Calculated properties

r2SCAN meta-GGA predicts that tetragonal Ta₂O₃F₄ (space group P4/m) has an optical dielectric constant calculated with r2SCAN of 2.92.

r2SCAN meta-GGA gives tetragonal CaAc₂Te₄ (space group I4̄2d) an optical dielectric constant calculated with r2SCAN of 8.41.

r2SCAN meta-GGA predicts that kyawthuite (bismuth antimonate) (space group C2/c) has an optical dielectric constant calculated with r2SCAN of 4.95.

r2SCAN meta-GGA predicts that tetragonal lanthanum fluorosulfide (space group P4/nmm) has an optical dielectric constant calculated with r2SCAN of 5.20.